First-principles data

C51H33Cl3O4S4 in #1; RS-DDH; calculated smallest direct gap: 4.729 eV
calomel (mercurous chloride); evGW@r2SCAN; calculated smallest direct gap: 5.376 eV
InAl3AsSb3 in #25, lattice parameters set to InAl3PSb3 values; r2SCAN meta-GGA; calculated smallest direct gap: 0.975 eV
Cd3Zn3Se5Te in #156, (0001) plane strained biaxially by +0.8%; r2SCAN meta-GGA; calculated smallest direct gap: 0.945 eV
Na2AlH5 in #123, (110) plane strained biaxially by +2.4%; HSE06 hybrid DFT; calculated smallest direct gap: 3.146 eV; hole mass (harmonic mean over directions): 0.918 m_e; median energy of the optical transitions: 8.207 eV; energy relative to the unstrained cell: 2.062 meV/atom; mean in-plane stress, positive in tension: 1.189 GPa
ZrPt2Se6 in #12, (001) plane strained biaxially by +1.2%; evGW0@PBEsol; calculated smallest direct gap: 1.232 eV
Bi2CN2O2 in #164, (10-10) plane strained biaxially by +1.2%; rSCAN; calculated smallest direct gap: 2.585 eV
Pb4S3Te in Cmmm; HSE06 hybrid DFT; calculated smallest direct gap: 0.668 eV